{"compound": "ordered Sr₀.₅Ca₀.₅O", "space_group": "R-3m", "method": "r2SCAN", "formation energy per atom [eV per atom]": -3.07}